First-principles data

r²SCAN gives Mo in Im-3m (-2.25% biaxial strain in the (111) plane) a density of states within about 0.2 eV of the Fermi level of 0.564 states/eV per atom, a mean Fermi velocity of 8.550 10⁵ m/s, an energy relative to the unstrained cell of 21.94 meV/atom and a mean in-plane stress, positive in tension of -9.437 GPa.
r²SCAN gives Hf4MoPb2W in P4/mmm a density of states within about 0.2 eV of the Fermi level of 0.442 states/eV per atom.
SOGGA predicts that La2Pd6In in P-3m1 (remark: doubtful) has a density of states within about 0.2 eV of the Fermi level of 0.323 states/eV per atom.
HSE06 gives L10 AuCu in P4/mmm a density of states within about 0.2 eV of the Fermi level of 0.225 states/eV per atom and a mean Fermi velocity of 13.54 10⁵ m/s.
r²SCAN gives BBaNPd in P4/nmm (same cell size and shape as CaPdBN) a density of states within about 0.2 eV of the Fermi level of 0.168 states/eV per atom.
mBEEF gives CrRu5Si4 in P4/mmm (remark: not the ground state) a density of states within about 0.2 eV of the Fermi level of 0.243 states/eV per atom and a largest spin moment on one atom of 2.787 μB.
HSE06 gives AlIrMgRh in F-43m ((001) in-plane biaxial strain of +1%) a density of states within about 0.2 eV of the Fermi level of 0.206 states/eV per atom and a mean Fermi velocity of 11.66 10⁵ m/s.
r²SCAN predicts that CuNi4Pt4 in I4/mmm ((110) in-plane biaxial strain of +3%) has a density of states within about 0.2 eV of the Fermi level of 1.067 states/eV per atom, a spin polarisation near the Fermi level of -63.83 % and a largest spin moment on one atom of 0.879 μB.
LAK gives KNi2P2Sb2 in Immm (shear strain of +4.5% between the [010] and [001] directions) a density of states within about 0.2 eV of the Fermi level of 0.390 states/eV per atom.
HSE06 gives BaNi2Rh3 in P6/mmm a density of states within about 0.2 eV of the Fermi level of 0.721 states/eV per atom.
PBEsol predicts that Al5Cu4Ir in C2/m has a density of states within about 0.2 eV of the Fermi level of 0.273 states/eV per atom, a shear modulus (Hill average) of 75.51 GPa, a Young's modulus (Hill average) of 191.9 GPa, a Poisson's ratio (Hill average) of 0.271, a longitudinal speed of sound in a polycrystal of 5.887 km/s and a transverse speed of sound in a polycrystal of 3.301 km/s.
r²SCAN gives IrPd4Zn5 in P4/mmm a density of states within about 0.2 eV of the Fermi level of 0.260 states/eV per atom.
rMS-RPBEl predicts that CuIn5Ni2 in Imm2 has a density of states within about 0.2 eV of the Fermi level of 0.472 states/eV per atom.
WC gives AuPdSn4 in P4/mmm a density of states within about 0.2 eV of the Fermi level of 0.403 states/eV per atom.
LDA predicts that Zr5Se3S in Cm has a density of states within about 0.2 eV of the Fermi level of 0.663 states/eV per atom.
HSEsol gives L12 Co3Nb in Pm-3m (under uniaxial strain of +1.6% in the [001] direction) a density of states within about 0.2 eV of the Fermi level of 0.388 states/eV per atom and a mean Fermi velocity of 5.123 10⁵ m/s.
HSE06+D3(BJ) predicts that STaTe3Zr in P3m1 ((0001) in-plane biaxial strain of -1.5%) has a density of states within about 0.2 eV of the Fermi level of 0.513 states/eV per atom and a mean in-plane stress, positive in tension of -1.927 GPa.
mBEEF predicts that Ce2CuRuSi2 in P-4m2 has a density of states within about 0.2 eV of the Fermi level of 1.353 states/eV per atom, a spin polarisation near the Fermi level of 61.47 % and a largest spin moment on one atom of 0.992 μB.
r²SCAN gives CGe3Si2 in Cm a density of states within about 0.2 eV of the Fermi level of 0.064 states/eV per atom.
r²SCAN predicts that BiPd2Te in P-6m2 (under uniaxial strain of -1.2% in the [1-100] direction) has a density of states within about 0.2 eV of the Fermi level of 0.476 states/eV per atom, a mean Fermi velocity of 6.231 10⁵ m/s, an energy relative to the unstrained cell of 0.610 meV/atom and a uniaxial stress, positive in tension of -0.726 GPa.
r²SCAN predicts that Al2CoCu2 in I4/mmm has a density of states within about 0.2 eV of the Fermi level of 0.261 states/eV per atom, a spin polarisation near the Fermi level of 22.53 % and a largest spin moment on one atom of 0.751 μB.
HSE06 gives FeIr2Mo in P4/mmm (under uniaxial strain of -2.4% in the [001] direction) a density of states within about 0.2 eV of the Fermi level of 0.427 states/eV per atom, a mean Fermi velocity of 4.963 10⁵ m/s, an energy relative to the unstrained cell of 11.82 meV/atom and a uniaxial stress, positive in tension of -11.36 GPa.
BLYP gives hexagonal B2Ti (uniaxial strain ∥ [11-20]: +3.6%, transverse dimensions constant) a density of states within about 0.2 eV of the Fermi level of 0.154 states/eV per atom, a mean Fermi velocity of 4.121 10⁵ m/s, an energy relative to the unstrained cell of 19.75 meV/atom and a uniaxial stress, positive in tension of 19.45 GPa.
HSE06 predicts that Cu3Mo5Ni2 in Cm (at 10 GPa) has a density of states within about 0.2 eV of the Fermi level of 0.508 states/eV per atom.
rev-vdW-DF2 gives S6SnW2 in P3m1 (-3% (0001) biaxial strain, out-of-plane dimension fixed) a density of states within about 0.2 eV of the Fermi level of 0.175 states/eV per atom, an energy relative to the unstrained cell of 27.14 meV/atom and a mean in-plane stress, positive in tension of -7.590 GPa.
optB88-vdW predicts that Nb4W5Ta in P4/mmm has a density of states within about 0.2 eV of the Fermi level of 0.629 states/eV per atom.
PBEsol predicts that LaYFe2CSi2 in Cm (-2.4% uniaxial strain along [010]) has a density of states within about 0.2 eV of the Fermi level of 0.469 states/eV per atom, an energy relative to the unstrained cell of 5.388 meV/atom and a uniaxial stress, positive in tension of -4.318 GPa.
LDA predicts that CuSb3Zr2 in P-4m2 has a density of states within about 0.2 eV of the Fermi level of 0.580 states/eV per atom.
mBEEF gives Zr2FeRh in P4/mmm a density of states within about 0.2 eV of the Fermi level of 0.586 states/eV per atom, a mean Fermi velocity of 4.322 10⁵ m/s, a spin polarisation near the Fermi level of 34.33 % and a largest spin moment on one atom of 1.715 μB.
WC gives Li2CaAg2Sb2 in R-3m a density of states within about 0.2 eV of the Fermi level of 0.131 states/eV per atom.
LDA gives hcp Ru in P63/mmc a density of states within about 0.2 eV of the Fermi level of 0.748 states/eV per atom and a mean Fermi velocity of 7.246 10⁵ m/s.
PBEsol+SOC predicts that AgCeCu2 in P63/mmc (remark: doubtful: the average over energy may be far from the value at the Fermi level itself, and can even change the other way) has a density of states within about 0.2 eV of the Fermi level of 2.082 states/eV per atom.